Computed values

RPBE//rev-vdW-DF2 predicts that the reaction SiH3Cl* → SiH2Cl* + H* on Si-terminated tetragonal MoSi2(112) precovered with 1.8 C6H6 per nm² (1.65 nm² cell) (remark: DFT didn't follow the whole path; the reactant is unbound in this method, so this means little) has an intrinsic activation energy of the surface step, from the adsorbed reactant of 0.49 eV.

optB88-vdW//rev-vdW-DF2 gives the reaction Ru(Me-amd)2(CO)2* → Ru(CH3NC(CH3)NCH2)(Me-amd)(CO)2* + H* on Ru(10-15) precovered with 1.8 Me-amd per nm² (1.69 nm² cell, Me-amd: N,N'-dimethylacetamidinate) (remark: the same calculation in rev-vdW-DF2 missed its lab check on clean surfaces' barriers; it binds differently on the clean surface) a transition-state destabilisation relative to the clean surface, both energies referenced to the gas (positive = less stable) of 1.40 eV.

DFT (r2SCAN) gives Se at the As position in Al8As7Sb (F-43m) (an ordered alloy, on the 24g site with 4 Al neighbours at a mean 2.47 Å) a Q_Bader(Se), q = +1 of -1.58 e.

r2SCAN with a full core hole predicts that an O atom (of a hydroxyl; neighbours In at 2.12 Å (which has 5 O), In at 2.25 Å (6 O), In at 2.44 Å (6 O); H at 1.042 Å; 1.04 Å from the defect) at interstitial H (charge +1; as a hydroxyl; nearest metals In at 2.6 Å, In at 2.6 Å, In at 2.7 Å, In at 2.7 Å and In at 2.8 Å) in amorphous oxide with a metal composition of In:Ga:Zn = 5:1:3 (remark: such values missed their lab check; a learned potential made the glass) has a ΔE_onset (O K-edge XAS, relative to the same atom without the defect) of 1.39 eV and an O K-edge absorption centroid shift relative to the same atom without the defect of 1.38 eV.